Simulation summary

a-Ga-Zn-O (cation ratio Ga:Zn = 2:1), O atom (bonded to 1 Ga and 2 Zn; 3.90 Å from the defect) at an O vacancy holding one H (charge -1; as H on metal; the missing O was bonded to 2 Ga and 2 Zn; nearest metals Ga at 1.8 Å, Zn at 2.1 Å, Zn at 2.1 Å, Ga at 2.4 Å and Ga at 3.3 Å) by LAK on r2SCAN geometries (remark: such values missed their lab check; a learned potential made the glass; metals trap two of the electrons; includes a lasting rearrangement of the glass) => C_Q (e²qQ/h) of ¹⁷O -4.12 MHz
amorphous phase of In-Ga-Zn-O with 1:4:1 cation stoichiometry, O atom (bonded to 3 Ga at 1.86 to 1.96 Å), pristine structure from quench run 7 by HSE06 on r2SCAN geometries (remark: such values missed their lab check; a learned potential made the glass) => C_Q (e²qQ/h) of ¹⁷O 6.72 MHz
amorphous phase of In-Ga-Zn-O with 3:2:1 cation stoichiometry, O atom (of a hydroxyl; neighbours Ga at 1.99 Å (which has 5 O), Ga at 2.04 Å (6 O); H at 0.984 Å; 0.98 Å from the defect) at interstitial H (charge -1; as a hydroxyl; nearest metals Zn at 2.4 Å, Ga at 2.4 Å, Ga at 2.5 Å, Ga at 2.7 Å and In at 2.9 Å) by DFT-r2SCAN (remark: such values missed their lab check; a learned potential made the glass; metals trap two of the electrons, and in HSE06 such forms are almost never as stable as charge +1; includes a lasting rearrangement of the glass) => C_Q (e²qQ/h) of ¹⁷O -5.52 MHz, quadrupole asymmetry parameter η 0.51
amorphous phase of In-Ga-Zn-O with 10:1:1 cation stoichiometry, O atom (bonded to 4 In; 3.35 Å from the defect) at an O vacancy (charge +2; the missing O was bonded to 4 In; nearest metals In at 2.1 Å, In at 2.2 Å, In at 2.5 Å, In at 2.7 Å and In at 3.0 Å) by LAK on r2SCAN geometries (remark: such values missed their lab check; a learned potential made the glass; includes a lasting rearrangement of the glass) => C_Q (e²qQ/h) of ¹⁷O 1.95 MHz
a-In-Ga-O (cation ratio In:Ga = 2:1), O atom (bonded to 1 In and 2 Ga at 1.84 to 2.07 Å), pristine structure from quench run 6 by DFT-r2SCAN (remark: such values missed their lab check; a learned potential made the glass) => C_Q (e²qQ/h) of ¹⁷O 4.01 MHz, quadrupole asymmetry parameter η 0.50
amorphous phase of In-Ga-Zn-O with 2:1:3 cation stoichiometry, O atom (of a hydroxyl; neighbours Zn at 2.01 Å (which has 4 O), Zn at 2.05 Å (4 O), In at 2.42 Å (5 O); H at 0.997 Å; 1.0 Å from the defect) at an O vacancy holding two H (charge +2; as one H on metal and a hydroxyl; the missing O was bonded to 2 In and 2 Zn; nearest metals In at 2.1 Å, In at 2.2 Å, Zn at 2.6 Å, Zn at 3.1 Å and Zn at 3.2 Å) by DFT-r2SCAN (remark: such values missed their lab check; a learned potential made the glass) => C_Q (e²qQ/h) of ¹⁷O -4.19 MHz, quadrupole asymmetry parameter η 0.25
low-density amorphous InGaZnO4 (5.24 g/cm³), O atom (bonded to 1 In, 1 Ga and 1 Zn; 3.48 Å from the defect) at an O vacancy with one H 3.7 Å away (charge -1; as H on metal; the missing O was bonded to 1 In and 2 Zn; the metals nearest to the vacant site are In at 1.7 Å, Zn at 1.8 Å, Zn at 1.9 Å, Zn at 2.5 Å and Zn at 3.2 Å) by LAK on r2SCAN geometries (remark: such values missed their lab check; a learned potential made the glass; metals trap two of the electrons, and in HSE06 such forms are almost never as stable as charge +1) => C_Q (e²qQ/h) of ¹⁷O 5.20 MHz
a-Ga-Zn-O (cation ratio Ga:Zn = 1:1), O atom (bonded to 2 Ga and 2 Zn at 1.88 to 2.11 Å), pristine structure from quench run 3 by HSE06 on r2SCAN geometries (remark: such values missed their lab check; a learned potential made the glass; the sign means little, as η is near 1) => C_Q (e²qQ/h) of ¹⁷O -2.46 MHz